DFT results

At the PBEsol on HSE06 geometries level, interstitial W in monoclinic HfO2 (space group P21/c) (charge +3, spin 1/2, about C1 symmetry, nucleus: Hf with 7 O at 2.04 to 2.25 Å, 3.86 Å from the atom with the most spin) (remark: hardly checked against measurements for such a metal; the isotropic part lacks core polarization) shows an isotropic component of the ¹⁷⁷Hf hyperfine tensor of 10.6 MHz and a dipolar ¹⁷⁷Hf hyperfine coupling constant T (A∥ = a_iso + 2T) of 0.84 MHz.